First-principles data

[SevenNet-0 (machine-learned potential)] Sc3IrO (R-3c): Voigt–Reuss–Hill shear modulus = 58.87 GPa, isotropic Young's modulus in the Voigt–Reuss–Hill (VRH) scheme = 148.3 GPa, C11 = 154.9 GPa, C12 = 48.27 GPa, C13 = 82.19 GPa, C33 = 219.9 GPa
[EAM (force field)] Pd6Au5Ag (No. 10): Voigt–Reuss–Hill shear modulus = 38.39 GPa, isotropic Young's modulus in the Voigt–Reuss–Hill (VRH) scheme = 107.2 GPa, Hill-averaged Poisson ratio = 0.397, longitudinal acoustic velocity (polycrystalline average) = 3.846 km/s, isotropic aggregate V_S = 1.591 km/s, Debye temperature (elastic) = 213.6 K
[PET-OMat-S (machine-learned potential)] Ti2Ge (No. 140): Voigt–Reuss–Hill shear modulus = 84.11 GPa, isotropic Young's modulus in the Voigt–Reuss–Hill (VRH) scheme = 207.2 GPa, C11 = 218.4 GPa, C12 = 82.99 GPa, C13 = 77.85 GPa, C33 = 244.8 GPa
[r2SCAN] LaKSeTe (No. 160), using the LaTlSeTe cell parameters: Voigt–Reuss–Hill shear modulus = 19.05 GPa, isotropic Young's modulus in the Voigt–Reuss–Hill (VRH) scheme = 47.67 GPa, C11 = 64.39 GPa, C12 = 19.46 GPa, C13 = 19.60 GPa